{"compound": "monoclinic Ca₈AgSn₂", "space_group": "C2/m", "method": "r2SCAN", "volume-normalised absorption cross-section of a small spherical particle in water over 400–700 nm [μm²/μm³]": 26, "volume-normalised absorption cross-section of a small spherical particle in water over 700–1350 nm [μm²/μm³]": 7.7}
{"compound": "cubic Rh₂AuSn", "space_group": "Fm-3m", "method": "r2SCAN", "volume-normalised absorption cross-section of a small spherical particle in water over 400–700 nm [μm²/μm³]": 18, "volume-normalised absorption cross-section of a small spherical particle in water over 700–1350 nm [μm²/μm³]": 5.1}
{"compound": "trigonal Ni₂H", "space_group": "P-3m1", "method": "r2SCAN", "volume-normalised absorption cross-section of a small spherical particle in water over 400–700 nm [μm²/μm³]": 21, "volume-normalised absorption cross-section of a small spherical particle in water over 700–1350 nm [μm²/μm³]": 4.7}
{"compound": "FeNi3", "space_group": "C2/m", "method": "r2SCAN", "volume-normalised absorption cross-section of a small spherical particle in water over 400–700 nm [μm²/μm³]": 13, "volume-normalised absorption cross-section of a small spherical particle in water over 700–1350 nm [μm²/μm³]": 4.4}
{"compound": "tetragonal NbMo₈", "space_group": "I4/mmm", "method": "r2SCAN", "volume-normalised absorption cross-section of a small spherical particle in water over 400–700 nm [μm²/μm³]": 9.4, "volume-normalised absorption cross-section of a small spherical particle in water over 700–1350 nm [μm²/μm³]": 4.1}
{"compound": "Co2MoGa", "space_group": "P4/mmm", "method": "r2SCAN", "volume-normalised absorption cross-section of a small spherical particle in water over 400–700 nm [μm²/μm³]": 9.7, "volume-normalised absorption cross-section of a small spherical particle in water over 700–1350 nm [μm²/μm³]": 4.5}
{"compound": "Sc3Mg2Al", "space_group": "P-3m1", "method": "r2SCAN", "volume-normalised absorption cross-section of a small spherical particle in water over 400–700 nm [μm²/μm³]": 20, "volume-normalised absorption cross-section of a small spherical particle in water over 700–1350 nm [μm²/μm³]": 4.9}
{"compound": "rhombohedral Y₄Ag₂GaAl", "space_group": "R-3m", "method": "r2SCAN", "volume-normalised absorption cross-section of a small spherical particle in water over 400–700 nm [μm²/μm³]": 18, "volume-normalised absorption cross-section of a small spherical particle in water over 700–1350 nm [μm²/μm³]": 6.0}